First-principles data

compound  space group  system  method  remark  result
RbAu$_{5}$  P6/mmm, hexagonal  -  r2SCAN meta-GGA  -  incompressibility 86 GPa
Sm3Cu3Sb4  I-43d  -  r2SCAN+rVV10  4f levels left out  calculated band gap E$_{g}$ 0.35 eV
Hf$_{2}$TiSnO$_{8}$  P2, monoclinic  -  r2SCAN+rVV10  -  heat of formation -3.25 eV/atom
Nb$_{2}$O$_{5}$  P4$_{1}$2$_{1}$2, tetragonal  -  the study of doping limits (r2SCAN, against HSE06's band edges)  -  E$_{pin}$(p-type) − E$_{VBM}$ 1.64 eV
Zr$_{4}$C$_{3}$H$_{2}$  R$\bar{3}$m, rhombohedral  -  r2SCAN meta-GGA  -  volume per atom 11.8 Å³ per atom
Sr$_{6}$In$_{2}$NF  I4/mmm, tetragonal  -  r2SCAN meta-GGA  -  modulus of rigidity (G) 22 GPa; elastic modulus (E) 54 GPa
TlAg$_{2}$AlS$_{4}$  I$\bar{4}$, tetragonal  -  r2SCAN+rVV10  -  density ρ 5.18 g/cm3; signed distance to the hull of all other phases (positive above) 28 meV atom⁻¹; E$_{coh}$ 3.64 eV/atom
CsBa$_{6}$Zr$_{7}$O$_{21}$  R$\bar{3}$, rhombohedral  -  GGA-PBEsol  -  heat of formation -3.24 eV/atom
La2AgSbO6  P21/c  (011) surface  r2SCAN meta-GGA  -  surface energy σ 0.92 J/m^2
Mg$_{4}$W$_{3}$O$_{14}$  P$\bar{1}$, triclinic  -  r2SCAN+U  -  volume per atom 11.2 Å³ per atom
CaSc$_{4}$O$_{6}$(025) slab  Cmcm, orthorhombic  -  r2SCAN meta-GGA  -  surface energy σ 1.17 J/m^2
Er$_{4}$Lu$_{3}$Pd$_{4}$  I4/mmm, tetragonal  -  r2SCAN meta-GGA  -  density ρ 10.63 g/cm3; signed distance to the hull of all other phases (positive above) 64 meV atom⁻¹; Fermi-level density of states 0.66 per eV per atom
PbPr6O4(PO4)4  P-1  (010) surface, against: InP  HSE06, as a correction to r2SCAN  about 1.6 eV less on a face of like energy; a learned potential puts a cut that couldn't be used 0.09 J/m² lower; 4f levels left out  E$_{vac}$ − E$_{VBM}$ (HSE06) 8.47 eV
HfTi$_{2}$Hg$_{2}$C$_{2}$  R$\bar{3}$m, rhombohedral  -  r2SCAN meta-GGA  -  density ρ 10.93 g/cm3; signed distance to the hull of all other phases (positive above) -8 meV atom⁻¹; E$_{coh}$ 5.27 eV/atom; Fermi-level density of states 0.26 per eV per atom
KBTeO$_{5}$  Pna2$_{1}$, orthorhombic  -  DD-r2SCANH with spin-orbit coupling  -  DD-r²SCANH direct–fundamental gap difference E$_{g}$,dir − E$_{g}$ 0.00 eV
Cu2GaAlO4  P-3m1  -  r2SCAN meta-GGA  -  density ρ 5.74 g/cm3; signed distance to the hull of all other phases (positive above) 11 meV atom⁻¹; E$_{coh}$ 5.07 eV/atom